formula  symmetry  functional  result
rhombohedral Br8NpRbZn2  R-3, #148  r2SCAN+rVV10  absolute value of the spin moment μS at the Np site (SOC included) 3.63 Bohr magnetons; net spin moment with SOC 3.88 μB per formula unit
tetragonal Ni3Pt4Sb  I4/mmm, #139  DFT (r2SCAN)  absolute value of the spin moment μS at the Pt site (SOC included) 0.19 Bohr magnetons; net spin moment with SOC 2.97 μB per formula unit
cubic CoGa12U4  Im-3m, #229  DFT (r2SCAN)  absolute value of the spin moment μS at the U site (SOC included) 2.13 Bohr magnetons
SrNi2TeO6  R3  r2SCAN+U  absolute value of the spin moment μS at the Ni site (SOC included) 1.70 Bohr magnetons
orthorhombic AuFe2Rh  Pmmm, #47  DFT (r2SCAN)  absolute value of the spin moment μS at the Fe site (SOC included) 3.25 Bohr magnetons; absolute value of the spin moment μS at the Rh site (SOC included) 0.84 Bohr magnetons; net spin moment with SOC 7.23 μB per formula unit
tetragonal MoPt2Ta  I4/mmm, #139  DFT (r2SCAN)  absolute value of the spin moment μS at the Mo site (SOC included) 0.35 Bohr magnetons; net spin moment with SOC 0.46 μB per formula unit
monoclinic NiPt3V  C2/c, #15  DFT (r2SCAN)  absolute value of the spin moment μS at the V site (SOC included) 1.05 Bohr magnetons; absolute value of the spin moment μS at the Ni site (SOC included) 0.61 Bohr magnetons
EuPtSb  Pnma  DFT (r2SCAN)  absolute value of the spin moment μS at the Eu site (SOC included) 6.70 Bohr magnetons
tetragonal Ba3O5P2U2  I4/mmm, #139  DFT (r2SCAN)  absolute value of the spin moment μS at the U site (SOC included) 0.91 Bohr magnetons
orthorhombic AlCr2Pt5  Pbam, #55  DFT (r2SCAN)  absolute value of the spin moment μS at the Cr site (SOC included) 3.24 Bohr magnetons; net spin moment with SOC 7.12 μB per formula unit
tetragonal MnSe5Sn4  I4, #79  r2SCAN+rVV10  absolute value of the spin moment μS at the Mn site (SOC included) 4.39 Bohr magnetons
monoclinic Ba2LaNpS6  P2_1/c, #14  r2SCAN+rVV10  absolute value of the spin moment μS at the Np site (SOC included) 2.13 Bohr magnetons
tetragonal AmF8Fr2  I4/mmm, #139  DFT (r2SCAN)  absolute value of the spin moment μS at the Am site (SOC included) 2.99 Bohr magnetons; net spin moment with SOC 2.88 μB per formula unit
rhombohedral CeInRa3S6  R-3c, #167  r2SCAN+rVV10  absolute value of the spin moment μS at the Ce site (SOC included) 0.98 Bohr magnetons
Cs2PuBr6  Fm-3m  r2SCAN+U  absolute value of the spin moment μS at the Pu site (SOC included) 3.82 Bohr magnetons
tetragonal Cl2CuO2Pb2  I4/mmm, #139  r2SCAN+rVV10  absolute value of the spin moment μS at the Cu site (SOC included) 0.53 Bohr magnetons
orthorhombic Fe3Ni4Pt  Pmma, #51  DFT (r2SCAN)  absolute value of the spin moment μS at the Fe site (SOC included) 3.08 Bohr magnetons; absolute value of the spin moment μS at the Ni site (SOC included) 0.79 Bohr magnetons; absolute value of the spin moment μS at the Pt site (SOC included) 0.38 Bohr magnetons; net spin moment with SOC 12.08 μB per formula unit
tetragonal AmCl3Fr  I4/mcm, #140  r2SCAN+rVV10  absolute value of the spin moment μS at the Am site (SOC included) 6.33 Bohr magnetons; net spin moment with SOC 6.86 μB per formula unit
orthorhombic Co2NiPt3  Cmmm, #65  DFT (r2SCAN)  absolute value of the spin moment μS at the Co site (SOC included) 2.19 Bohr magnetons; absolute value of the spin moment μS at the Ni site (SOC included) 0.94 Bohr magnetons; absolute value of the spin moment μS at the Pt site (SOC included) 0.39 Bohr magnetons; net spin moment with SOC 6.13 μB per formula unit
SnMoO4  I41md  DFT (r2SCAN)  absolute value of the spin moment μS at the Mo site (SOC included) 1.13 Bohr magnetons; net spin moment with SOC 2.00 μB per formula unit
orthorhombic Na2Nb2O7Yb  Imm2, #44  DFT (r2SCAN)  absolute value of the spin moment μS at the Yb site (SOC included) 0.18 Bohr magnetons; net spin moment with SOC 0.18 μB per formula unit
tetragonal B2Co5Sc2Sn  P4/mbm, #127  DFT (r2SCAN)  absolute value of the spin moment μS at the Co site (SOC included) 0.56 Bohr magnetons; net spin moment with SOC 0.64 μB per formula unit
orthorhombic C2CrU  Pnma, #62  DFT (r2SCAN)  absolute value of the spin moment μS at the Cr site (SOC included) 1.48 Bohr magnetons
hexagonal Fe6Ge6Yb  P6/mmm, #191  DFT (r2SCAN)  absolute value of the spin moment μS at the Fe site (SOC included) 2.55 Bohr magnetons